1. Ti2Ir3Al [P4/mmm, no. 123]: DFT (PBEsol) average volume per atom 14.2 Å³/atom
2. zirconium(IV) selenide (ZrSe2) [P2_1/m, no. 11]: DFT (PBEsol) lowest zone-center optical phonon frequency (negative if imaginary) 78.33 cm-1, mean phonon thermal conductivity κ_ph at a temperature of 300 K 5.426 W m⁻¹ K⁻¹, isotopically pure lattice thermal conductivity κ_pure at room temperature, averaged over x, y and z 5.534 W m⁻¹ K⁻¹
3. tetragonal lead titanium oxide [P4mm, no. 99], uniaxial ε_[100] = +2%, ε_⊥ = 0: r2SCAN meta-GGA mean nearest-neighbour distance 1.985 Å, maximum distance from O to its first-shell neighbors 2.009 Å
4. Cs2PbBr2At2 [I4/mmm, no. 139], under 1.5 GPa pressure: DFT (PBEsol) average volume per atom 43.4 Å³/atom
5. Sr2ScRuO6 [Fm-3m, no. 225]: HSE06 hybrid DFT (remark: not the ground state) ΔH_f -2.58 eV atom⁻¹
6. BaZnBiF [P4/nmm, no. 129]: HSE06 hybrid DFT calculated band-gap energy 0.00 eV
7. Si3Ge3N8 [R-3m, no. 166]: HISS+SOC calculated band-gap energy 4.85 eV
8. Ta3CuZn2 [P4/mmm, no. 123]: r2SCAN meta-GGA density ρ 13.24 g cm⁻³, mean nearest-neighbour distance 2.770 Å, lattice parameter along the a axis 2.819 Å, lattice parameter c 11.63 Å, mean distance d_avg of the 12 nearest atoms from the Ta site 2.794 Å